Calculated properties

At the r2SCAN level, BaAgGa2Si (No. 44) shows a V_zz(Si) of -2.16 ×10²¹ V/m² and an asymmetry parameter of the electric field gradient at Si of 0.15.

According to r2SCAN, Rb2HAsO4·2H2O (No. 14) has a V_zz(As) of 9.15 ×10²¹ V/m², an asymmetry parameter of the electric field gradient at As of 0.10, a magnitude of e²qQ/h at the As site of 68.8 MHz and a highest ν_NQR(As) of 34.4 MHz.

According to r2SCAN, Cu2Au3Zn3 (No. 189) has a V_zz(Cu) of -0.81 ×10²¹ V/m², an asymmetry parameter of the electric field gradient at Cu of 0.00, a magnitude of e²qQ/h at the Cu site of 4.30 MHz, a highest ν_NQR(Cu) of 2.15 MHz, a V_zz(Zn) of -5.45 ×10²¹ V/m² and an asymmetry parameter of the electric field gradient at Zn of 0.55.

At the r2SCAN level, CaGaTeO5 (No. 15) shows a V_zz(Ca) of 5.81 ×10²¹ V/m², an asymmetry parameter of the electric field gradient at Ca of 0.05, a magnitude of e²qQ/h at the Ca site of 5.73 MHz, a highest ν_NQR(Ca) of 1.23 MHz, a V_zz(Ga) of 3.48 ×10²¹ V/m² and an asymmetry parameter of the electric field gradient at Ga of 0.34.

According to r2SCAN, Sr2PdIn3 (P63/mmc) has a V_zz(Sr) of 2.64 ×10²¹ V/m², an asymmetry parameter of the electric field gradient at Sr of 0.00, a magnitude of e²qQ/h at the Sr site of 19.5 MHz, a highest ν_NQR(Sr) of 3.24 MHz, a V_zz(Pd) of -0.60 ×10²¹ V/m² and an asymmetry parameter of the electric field gradient at Pd of 0.00.

At the r2SCAN level, RhIrPt2 (No. 160) shows a V_zz(Rh) of 1.89 ×10²¹ V/m² and an asymmetry parameter of the electric field gradient at Rh of 0.00.

According to r2SCAN, PdPtAl (Pnma) has a V_zz(Pd) of 3.70 ×10²¹ V/m², an asymmetry parameter of the electric field gradient at Pd of 0.31, a magnitude of e²qQ/h at the Pd site of 59.0 MHz, a highest ν_NQR(Pd) of 17.4 MHz, a V_zz(Al) of 1.77 ×10²¹ V/m² and an asymmetry parameter of the electric field gradient at Al of 0.09.

According to r2SCAN, Ca2AgIn3 (No. 25) has a V_zz(Ag) of 13.7 ×10²¹ V/m² and an asymmetry parameter of the electric field gradient at Ag of 0.05.

According to r2SCAN, Y2PtAl6 (No. 164) has a V_zz(Y) of 5.39 ×10²¹ V/m², an asymmetry parameter of the electric field gradient at Y of 0.00, a V_zz(Al) of -1.04 ×10²¹ V/m², an asymmetry parameter of the electric field gradient at Al of 0.95, a magnitude of e²qQ/h at the Al site of 3.70 MHz and a highest ν_NQR(Al) of 0.987 MHz.

At the r2SCAN level, Ag6Se2S (No. 136) shows a V_zz(Se) of -16.2 ×10²¹ V/m², an asymmetry parameter of the electric field gradient at Se of 0.98, a V_zz(S) of -5.66 ×10²¹ V/m², an asymmetry parameter of the electric field gradient at S of 0.60, a magnitude of e²qQ/h at the S site of 9.49 MHz and a highest ν_NQR(S) of 5.02 MHz.

At the r2SCAN level, tolovkite (IrSbS) shows a V_zz(Sb) of 45.4 ×10²¹ V/m², an asymmetry parameter of the electric field gradient at Sb of 0.00, a magnitude of e²qQ/h at the Sb site of 596 MHz, a highest ν_NQR(Sb) of 179 MHz, a V_zz(S) of 1.92 ×10²¹ V/m² and an asymmetry parameter of the electric field gradient at S of 0.00.

According to r2SCAN, Ca2Cu2In (No. 65) has a V_zz(Ca) of -0.67 ×10²¹ V/m², an asymmetry parameter of the electric field gradient at Ca of 0.06, a magnitude of e²qQ/h at the Ca site of 0.658 MHz, a highest ν_NQR(Ca) of 0.141 MHz, a V_zz(Cu) of 5.25 ×10²¹ V/m² and an asymmetry parameter of the electric field gradient at Cu of 0.48.

At the r2SCAN+rVV10 level, C19H14Cl2N2O (No. 2) shows a V_zz(O) of 13.1 ×10²¹ V/m², an asymmetry parameter of the electric field gradient at O of 0.32, a magnitude of e²qQ/h at the O site of 8.12 MHz and a highest ν_NQR(O) of 2.39 MHz.

At the r2SCAN+rVV10 level, Cs2YbBrCl3 (No. 107) shows a V_zz(Br) of 3.41 ×10²¹ V/m², an asymmetry parameter of the electric field gradient at Br of 0.00, a magnitude of e²qQ/h at the Br site of 25.4 MHz and a highest ν_NQR(Br) of 12.7 MHz.

At the r2SCAN level, Zn4Ga5Al2 (No. 12) shows a V_zz(Al) of -1.84 ×10²¹ V/m², an asymmetry parameter of the electric field gradient at Al of 0.85, a magnitude of e²qQ/h at the Al site of 6.52 MHz and a highest ν_NQR(Al) of 1.77 MHz.

According to r2SCAN, LiSr2NH2 (Pnma) has a V_zz(Li) of 0.39 ×10²¹ V/m², an asymmetry parameter of the electric field gradient at Li of 0.94, a magnitude of e²qQ/h at the Li site of 0.373 MHz, a highest ν_NQR(Li) of 0.212 MHz, a V_zz(N) of -1.78 ×10²¹ V/m² and an asymmetry parameter of the electric field gradient at N of 0.69.

At the r2SCAN+U+rVV10 level, Tl2VBr4Cl2 (C2/m) shows a V_zz(Br) of 21.6 ×10²¹ V/m², an asymmetry parameter of the electric field gradient at Br of 0.08, a magnitude of e²qQ/h at the Br site of 161 MHz, a highest ν_NQR(Br) of 80.8 MHz, a V_zz(Cl) of 8.38 ×10²¹ V/m² and an asymmetry parameter of the electric field gradient at Cl of 0.17.

At the r2SCAN+rVV10 level, In2GaBi (P21/m) shows a V_zz(Ga) of -5.62 ×10²¹ V/m², an asymmetry parameter of the electric field gradient at Ga of 0.43, a magnitude of e²qQ/h at the Ga site of 23.2 MHz, a highest ν_NQR(Ga) of 12.0 MHz, a V_zz(Bi) of -29.0 ×10²¹ V/m² and an asymmetry parameter of the electric field gradient at Bi of 0.26.

At the r2SCAN+U+rVV10 level, K4MnCl6 (No. 229) shows a V_zz(K) of -2.15 ×10²¹ V/m², an asymmetry parameter of the electric field gradient at K of 0.00, a magnitude of e²qQ/h at the K site of 3.14 MHz, a highest ν_NQR(K) of 1.57 MHz, a V_zz(Mn) of 0.00 ×10²¹ V/m² and a V_zz(Cl) of 3.47 ×10²¹ V/m².

At the r2SCAN level, V10Si6C (No. 162) shows a V_zz(Si) of -3.64 ×10²¹ V/m², an asymmetry parameter of the electric field gradient at Si of 0.97, a V_zz(C) of -0.44 ×10²¹ V/m² and an asymmetry parameter of the electric field gradient at C of 0.00.

According to r2SCAN, ZrNb (No. 129) has a V_zz(Zr) of -2.06 ×10²¹ V/m², an asymmetry parameter of the electric field gradient at Zr of 0.00, a magnitude of e²qQ/h at the Zr site of 8.77 MHz, a highest ν_NQR(Zr) of 2.63 MHz, a V_zz(Nb) of 5.31 ×10²¹ V/m² and an asymmetry parameter of the electric field gradient at Nb of 0.00.

According to r2SCAN+rVV10, YScBrCl2 (C2/m) has a V_zz(Y) of -2.62 ×10²¹ V/m², an asymmetry parameter of the electric field gradient at Y of 0.27, a V_zz(Sc) of -0.62 ×10²¹ V/m², an asymmetry parameter of the electric field gradient at Sc of 0.57, a magnitude of e²qQ/h at the Sc site of 3.29 MHz and a highest ν_NQR(Sc) of 0.680 MHz.

According to r2SCAN, LaInGa (No. 156) has a V_zz(La) of 3.82 ×10²¹ V/m², an asymmetry parameter of the electric field gradient at La of 0.00, a magnitude of e²qQ/h at the La site of 19.0 MHz, a highest ν_NQR(La) of 4.08 MHz, a V_zz(In) of 0.74 ×10²¹ V/m² and an asymmetry parameter of the electric field gradient at In of 0.00.

At the r2SCAN+rVV10 level, NbMoSe5 (No. 11) shows a V_zz(Nb) of -3.30 ×10²¹ V/m², an asymmetry parameter of the electric field gradient at Nb of 0.59, a magnitude of e²qQ/h at the Nb site of 25.5 MHz, a highest ν_NQR(Nb) of 4.13 MHz, a V_zz(Mo) of -5.17 ×10²¹ V/m² and an asymmetry parameter of the electric field gradient at Mo of 0.40.